Computed values

A nanosheet of rhombohedral S2Sn [R-3m, rhombohedral] (3 layers) was studied in PBEsol+D3(BJ), where its CBM depth below vacuum equals 5.24 eV. Experiment gives S2Sn (P-3m1) an electron affinity of 4.16 eV (single crystal, 300 K, slight surface contamination, possible band bending, XPS and IPES).
Within HSE06, the neutral point defect V_W (site 3 of 3) in trigonal C3Mo2NbW3 [P3m1, trigonal] (36-atom cell, from the pure elements) (remark: doubtful: it includes the strain energy of another functional's geometry) is found to have a formation energy of 2.52 eV.
As substituting for Te (site 1 of 4) in MgBeCd2Te4 [P1] (1 in 16) was studied in r2SCAN, where its a-axis lattice constant equals 4.367 Å, its lattice parameter b equals 7.725 Å, its unit-cell parameter c equals 7.734 Å, its average distance from the dopant atom to the nearest neighboring atom equals 2.216 Å and its relative variation of the volume per atom equals -1.809 %.
CaPbAg2Bi2 [Cm] was studied in WC (remark: doubtful: it includes the strain energy of another functional's geometry), where its mixing enthalpy with respect to P63mc CaAgBi and P63mc PbAgBi equals 5.413 meV atom⁻¹.
Within PBEsol+DMFT, a (11-20)-oriented surface of rhombohedral LiSe2V [R3m, rhombohedral] (10.1 Å film) is found to have a largest screened d-shell local moment in the paramagnetic phase of 0.250 μ_B and a highest instantaneous on-site magnetic moment of the d electrons of 1.901 μ_B.
Within GAM, trigonal Mn2O6Ti [P-31m, trigonal] (remark: not the ground state; doubtful: it includes the strain energy of another functional's geometry) is found to have a formation energy from the elements of -1.63 eV atom⁻¹.
rhombohedral BaO6OsRhSr [R3, rhombohedral] was studied in PBEsol, where its average volume per atom equals 12.6 Å^3/atom.
A (1 0 1)-oriented surface of rutile MoO2 [P42/mnm, tetragonal] (5.2 Å film) was studied in r2SCAN, where its magnetization M equals 0.00 Bohr magnetons per atom.
Within PET-MAD-S 1.6 (machine-learned potential), the (11-20) surface of Pb2CdSTe2 [P-3m1] (6.5 Å film) is found to have a surface energy of 0.36 J/m2.
Within r²SCAN+rVV10, a (10-10)-oriented surface of hexagonal Ga3Hf3NiRh2 [P-62m, hexagonal] (12.3 Å film) is found to have a work function Φ of 4.10 eV.
Within HSE06, the point defect Pb_Y (site 2 of 2) in rhombohedral MnO6SnY2 [R3, rhombohedral] (1 in 8) is found to have a calculated largest Eg near the Fermi energy of 2.705 eV, a calculated occupied-unoccupied gap of 0.000 eV, a total spin moment ms of the cell of 19 μ_B and a highest spin moment of any atom of 4.557 μ_B.
Within mTASK, a sheet of YSI [Pmmn] (1 layer) is found to have a calculated Eg (direct) of 4.417 eV.